{"formula": "GaMe3 adsorbed on amorphous SiO2 with 4.1 Si-CH3 per nm²", "case": "coverage 0.69 per nm², intact", "xc": "RPBE-D3//r2SCAN+rVV10", "remark": "not checked against measurements; one small patch, and a learned potential made the glass; at best metastable, as a reacted form is lower in r2SCAN+rVV10", "adsorption energy (negative if bound) [eV]": -0.52}